Computed values

With WC, we obtain for the (11-20) surface of CuTiGe in P63mc (6.1 Å film) a vacuum work function of 4.36 eV.

With DFT (PBEsol), we obtain for the Hg1 Se4 Zn3 (112̄0) surface in P3m1, no. 156 (10.1 Å thick layer) an E_vac − E_VBM of 5.51 eV.

With r2SCAN+rVV10, we obtain for an ultrathin sheet of Pt2 Se8 Sn1 V1 in C2/m, no. 12 (1 monolayer) a vacuum work function of 5.91 eV.

Calculations on the Ca1 Hg2 (112̄0) surface in P6/mmm, no. 191 (9.8 Å thick layer) with DFT (r2SCAN) yield a calculated E_g of 0.00 eV.

Calculations on an ultrathin sheet of 1T-TiS₂ in P3̄m1, no. 164 (1 monolayer) with DFT (LDA) (remark: doubtful) yield a vacuum work function of 5.98 eV.

Calculations on the (10-10) surface of IrCo4Pt in P-3m1 (11.3 Å film) with DFT (r2SCAN) yield an average DOS within approximately ±0.2 eV of the Fermi level of 0.885 states/eV per atom, a spin polarization ratio near the Fermi energy of -54.66 % and a largest local spin magnetic moment μ_spin of 2.187 μ_B.

With DFT (PBEsol), we obtain for Ca2Ag3AuGe2S8 in P2 an enthalpy of formation of -0.69 eV atom⁻¹.

Calculations on L21 ScPd₂Al with mBEEF yield an average DOS within approximately ±0.4 eV of the Fermi level of 0.467 states/eV per atom.

With PBEsol+D3(BJ), we obtain for the (10-10) surface of CaZnO2 in P3121 (6.3 Å film) (remark: doubtful: it includes the strain energy of another functional's geometry) a surface energy γ of 1.46 J/m^2.

Calculations on neutral Al(Ge) in Al1 Ge1 La1 in P6₃/mmc, no. 194 (simulation box of 48 atoms) with DFT (PBEsol) (remark: doubtful) yield an average DOS within approximately ±0.4 eV of the Fermi level of 0.310 states/eV per atom.

With r2SCAN+D3(BJ), we obtain for a sheet of NbGeTe4 in Cmc21 (2 layers) an average DOS within approximately ±0.2 eV of the Fermi level of 0.387 states/eV per atom.

Calculations on neutral Bᵢ in Ga3 Ge1 Pd4 in R3, no. 146 (simulation box of 32 atoms) with HISS yield an average DOS within approximately ±0.4 eV of the Fermi level of 0.226 states/eV per atom.

Calculations on neutral v(V) in Cr1 Mn1 V2 in Fm3̄m, no. 225 (32-atom supercell, elemental reference states) with SevenNet-l3i5 (machine-learned potential) yield a ΔE_f of 2.54 eV.

With DFT (PBEsol), we obtain for the (10-10) surface of β-SrCN2 in R-3m (3.4 Å film) an E_vac − E_VBM of 4.07 eV.

Calculations on Ca5 Ga3 in Fmmm, no. 69 with DFT (r2SCAN) yield an a of 11.20 Å, a unit-cell parameter b of 11.20 Å and a lattice constant c of 14.86 Å.

With LAK, we obtain for Al1 As2 Hf5 Zr1 in Amm2, no. 38 a calculated E_g of 0.00 eV.